ωB97X-D3(BJ) run on gaseous dmae⁺, singlet, rearranged, cation of: 2-dimethylaminoethoxyl radical finished: shortest C-N distance = 1.494 Å, shortest C-O distance = 1.204 Å
r2SCAN+rVV10//rev-vdW-DF2 run on reaction Ru(Me-amd)(CO)* → Ru(CO)* + Me-amd* on Ru(10-15) precovered with 11.8 O per nm², 1.35 nm² cell, Me-amd: N,N'-dimethylacetamidinate (remark: the same calculation in rev-vdW-DF2 missed its lab check on clean surfaces' barriers; the layer rearranges into a higher form than its reference, and a lower one may exist; the saddle has no imaginary mode on a rigid slab; the search may have missed a lower arrangement of the layer; DFT didn't follow the whole path) finished: reverse activation barrier from the separately adsorbed products = 2.89 eV
r2SCAN with semicore states run on amorphous ternary oxide containing indium and gallium in a mole ratio of 1 to 5, O atom (bonded to 3 Ga at 1.89 to 1.95 Å), defect-free, quenched sample 5 (remark: such values missed their lab check; a learned potential made the glass) finished: quadrupole coupling C_Q of ¹⁷O = 6.43 MHz
HSE06 run on diamond cubic silicon, Pt_Si-Sn_Si pair, in its lowest form at each charge (remark: the spin is unsure) finished: change in formation energy at a hydrostatic volume change of -1.5% (charge 0) = 83 meV, change in formation energy at a hydrostatic volume change of +1.5% (charge 0) = -82 meV, change in formation energy at -2% biaxial strain in the (001) plane in the most favourable orientation (charge 0) = -137 meV, change in formation energy at +2% biaxial strain in the (001) plane in the most favourable orientation (charge 0) = -303 meV, change in formation energy at -1% strain under uniaxial stress along [110] in the most favourable orientation (charge 0) = -29 meV, change in formation energy at +1% strain under uniaxial stress along [110] in the most favourable orientation (charge 0) = -162 meV
r2SCAN-D4//ωB97X-D3(BJ) run on dissociative attachment of an electron to an isolated SbCl3(thf) molecule to give SbCl2(thf) and an atomic chlorine anion, thf: tetrahydrofuran (remark: not checked against measurements) finished: thermochemical threshold energy at 0 K = -0.12 eV
r2SCAN ΔSCF on r2SCAN+rVV10 geometries run on NH2- and NH-covered beta-phase Si3N4(0001) (6.0 and 6.0 per nm², respectively), C atom (in C5H4F3O2, which has no bond to the surface; bonded to 3 F and C) of reacted trifluoroacetylacetone (enol) (split into C5H4F3O2 (with no bond to the surface) and H (on N)), coverage 0.67 per nm² (remark: not checked against measurements; other products may be lower) finished: initial-state part of the C 1s shift (relative to C bonded to 3 F and C in gaseous Htfac) = -1.23 eV
PBE0-D3(BJ)//ωB97X-D3(BJ) run on gas-phase ion-pair formation e⁻ + Hf(NMe2)3(OSiH3) → Hf(NMe2)2(OSiH3)⁺ + NMe2⁻ + e⁻ (remark: not checked against measurements) finished: thermochemical threshold energy at 0 K = 9.20 eV
G0W0@ωB97X-D3(BJ)//ωB97X-D3(BJ) run on gaseous MoBr(CO), name: bromo(carbonyl)molybdenum (remark: not checked against measurements) finished: binding energy of occupied level 13 (counted from the highest, with levels of like energy grouped) = 22.8 eV, binding energy of occupied level 14 (counted from the highest, with levels of like energy grouped) = 36.0 eV
r2SCAN+rVV10 run on GaAs(110), with one OH on each top Ga and one H on each top As, C atom (in C2H6Al; bonded to 3 H and Al; one of 2 alike) of the adsorbed product of the step O-H* + AlMe3 → O-AlMe2* + CH4, coverage 0.74 per nm² (remark: the surface is metastable, as it has a lower form; the product may have lower forms) finished: bond length C-H = 1.10 Å, bond length C-Al = 1.98 Å, height above the adsorbate-free surface's top heavy atom = 2.0 Å
r2SCAN run on amorphous Ga-Zn oxide (Ga:Zn = 1:5), O atom (neighbours Ga at 1.86 Å (which has 3 O), Ga at 1.90 Å (4 O), Zn at 2.07 Å (5 O), Zn at 2.46 Å (5 O); 2.83 Å from the defect) at an O vacancy holding one H (charge 0; as H on metal; the missing O was bonded to 1 Ga and 2 Zn; nearest metals Zn at 1.6 Å, Ga at 1.9 Å, Zn at 1.9 Å, Zn at 3.1 Å and Zn at 3.5 Å) (remark: not checked against measurements; a learned potential made the glass; it may ionize in a larger cell; this form is never the stable one in HSE06) finished: isotropic ¹⁷O hyperfine coupling = -65.4 MHz, principal ¹⁷O hyperfine value (smallest in size) = -52.5 MHz, principal ¹⁷O hyperfine value (middle in size) = -52.7 MHz, principal ¹⁷O hyperfine value (largest in size) = -91.0 MHz
HSE06 run on HfSiO4 in I41/amd, La on Hf's site next to N on O's site, in its lowest form at each charge (remark: the pair may not be bound; not checked against measurements) finished: lowest principal value of the elastic dipole (positive if it expands the crystal) (charge -2, Fermi level at the valence band top) = 29.9 eV, middle principal value of the elastic dipole (positive if it expands the crystal) (charge -2, Fermi level at the valence band top) = 30.3 eV, highest principal value of the elastic dipole (positive if it expands the crystal) (charge -2, Fermi level at the valence band top) = 35.9 eV
HSE06 on r2SCAN geometries run on amorphous In-Zn oxide (In:Zn = 2:1), O atom (bonded to 3 In and 1 Zn; 2.75 Å from the defect) at interstitial H (charge -1; as a hydroxyl; nearest metals In at 2.4 Å, In at 2.7 Å, In at 2.7 Å, In at 2.8 Å and Zn at 2.8 Å) (remark: such values missed their lab check; a learned potential made the glass; the structure isn't a minimum in HSE06; it may ionize in a larger cell; metals trap two of the electrons, and in HSE06 such forms are almost never as stable as charge +1) finished: quadrupole coupling C_Q of ¹⁷O = 1.90 MHz